First-principles data

cubic CrFe4Rh (space group F-43m) by PBEsol (remark: doubtful) -> density of states within about 0.4 eV of the Fermi level 0.968 states/eV per atom, spin polarisation near the Fermi level 10.67 %, largest spin moment on one atom 2.178 μB
(010)-oriented monoclinic Hf3PTe3 surface (space group P21/m), 9.6 Å slab by rev-vdW-DF2 -> work function 4.4 eV
rhombohedral MnBi2GeS6 (space group R3), neutral S vacancy defect (2-fold site), cell size N_atoms = 30 by PBEsol (remark: not the ground state) -> net spin moment of the cell 11 μB, largest spin moment on one atom 3.333 μB
Fe5Ni (space group C2/m), (010) surface, 14.6 Å film by vdW-DF2 (remark: not the ground state; doubtful) -> work function 4.5 eV
trigonal Zn4SeTe3 (space group P3m1) by PET-MAD-S 1.6 (machine-learned potential) -> elastic constant C44 21.41 GPa, Poisson's ratio (Hill average) 0.282
rhombohedral Zr2TaSe6 (space group R-3), two-dimensional (2D) nanosheet, thickness of 2 layers by r²SCAN+D3(BJ) (remark: doubtful: the average over energy may be far from the value at the Fermi level itself, and can even change the other way) -> density of states within about 0.2 eV of the Fermi level 0.419 states/eV per atom
L12 VRh3, Sb at the vanadium position, 1/8 substitution by PET-OMat-S (machine-learned potential) -> substitution energy 0.5 eV
Ga3Al2N2Sb3 (space group Cm) by r2SCAN -> density of states within about 0.4 eV of the Fermi level 0.121 states/eV per atom
tetragonal Ba2Sr2Ga12Al3In (space group I4mm) by r2SCAN (remark: doubtful) -> density of states within about 0.4 eV of the Fermi level 0.285 states/eV per atom
trigonal Ba3ScFe2O9 (space group P-3m1), neutral Ba vacancy defect (site 2 of 2), cell size N_atoms = 30 by rMS-RPBEl -> density of states within about 0.4 eV of the Fermi level 0.215 states/eV per atom, spin polarisation near the Fermi level -47.58 %, net spin moment of the cell 12.01 μB, largest spin moment on one atom 2.311 μB
trigonal Na2UF6 (space group P-3), neutral F vacancy defect (12-fold site), 36-site supercell, all Δμ = 0 relative to the elemental phases by SevenNet-l3i5 (machine-learned potential) -> formation energy 4.6 eV
MgLa2IrO6, (010) film, about 8 Å thick by SOGGA -> magnetic moment 0.1 μB/atom
In3Ga5Sb8 (space group P-4m2), neutral In vacancy (site 1 of 2), 32-atom cell, from the pure elements by SevenNet-0 (machine-learned potential) -> formation energy 1.2 eV
monoclinic Ag3Al5 (space group P2/m), neutral Al on the Ag site (next to 5 Ag and 7 Al), cell size N_atoms = 32 by r²SCAN+rVV10 -> density of states within about 0.4 eV of the Fermi level 0.290 states/eV per atom
Y3Pd2 (space group P4/mbm), (100) surface, 11.5 Å film by r²SCAN+D3(BJ) -> work function 3.3 eV
triclinic FePO4 (space group P-1), neutral Fe vacancy defect, cell size N_atoms = 36 by HLE16 (remark: doubtful: the run may have ended in a false, metastable or unconverged electronic or spin state) -> net spin moment of the cell 2.003 μB
orthorhombic CaMgTi4O8 (space group Amm2) by SevenNet-l3i5 (machine-learned potential) -> bulk modulus 179 GPa
tetragonal YbOs2Si2 (space group I4/mmm), Ge at the Si position, 1/10 substitution by r²SCAN+rVV10 -> density of states within about 0.4 eV of the Fermi level 0.440 states/eV per atom
hexagonal Mg2PdGa3 (space group P63/mmc) by r2SCAN (remark: doubtful) -> density of states within about 0.4 eV of the Fermi level 0.258 states/eV per atom
monoclinic Hf3BSe3 (space group P21/m), neutral Se vacancy defect (5-fold site), 28-site supercell, all Δμ = 0 relative to the elemental phases by MACE-MPA-0 (machine-learned potential) -> formation energy 3.3 eV
hexagonal MnFeSi (space group P-62m) by PET-OMat-S (machine-learned potential) (remark: without LO-TO splitting) -> highest zone-center phonon 442 cm-1
(0001)-oriented rhombohedral Pt6Ga8Ge surface (space group R-3), 10.5 Å slab by PBEsol -> surface energy 1.2 J/m2
(100)-oriented tetragonal Pt4Si surface (space group P4/nmm), 7.9 Å slab by HSE06 -> work function 5.3 eV
tetragonal Zr4AgZn (space group P4/mmm) by MACE-MPA-0 (machine-learned potential) -> elastic constant C44 65.13 GPa, Poisson's ratio (Hill average) 0.350, longitudinal speed of sound in a polycrystal 4.516 km/s, transverse speed of sound in a polycrystal 2.169 km/s, elastic Debye temperature 263.5 K
trigonal KLi2LuSb2 (space group P-3m1) by PBEsol -> theoretical widest gap near the Fermi level 0.521 eV, theoretical gap between filled and empty levels 0.521 eV
cubic AcSCl (space group F-43m) by r2SCAN -> lattice constant a 7.060 Å
(110)-oriented tetragonal LaTa2Fe3 surface (space group P4/mmm), 8.6 Å slab by HSE06 -> theoretical band gap 0.0 eV
Co4InS8 (space group F-43m) by HSE06 -> density of states within about 0.4 eV of the Fermi level 0.373 states/eV per atom
trigonal Zr5Sb3S (space group P-31m), neutral Sb vacancy defect, cell size N_atoms = 54 by PBEsol -> density of states within about 0.4 eV of the Fermi level 0.584 states/eV per atom
tetragonal Au2AgCuIn2 (space group P-4m2), neutral native Cu interstitial, 24-site supercell, all Δμ = 0 relative to the elemental phases by r²SCAN+SOC (remark: doubtful: it includes the strain energy of another functional's geometry) -> formation energy -0.1 eV
(10-10)-oriented hexagonal Hf6Si2P surface (space group P-62m), 12.4 Å slab by HSE06 -> density of states within about 0.2 eV of the Fermi level 0.437 states/eV per atom
hexagonal BaNiO3 (space group P63mc), Co at the Ni position, 1/6 substitution by DD-RSH-CAM -> theoretical widest gap near the Fermi level 1.265 eV, theoretical gap between filled and empty levels 1.162 eV, net spin moment of the cell 1 μB, largest spin moment on one atom 1.164 μB